DFT results

RPBE//r²SCAN+rVV10 run on Cl-adsorbed Ir(100) (θ = 6.8 Cl/nm², initially adsorbate-free surface), reaction HCl(g) → Cl(surface) + 1/2 H2(g), 1.18 nm² surface cell (remark: r2SCAN+rVV10 missed its lab check) finished: ΔEr averaged over coverage from 0 to this value = -0.63 eV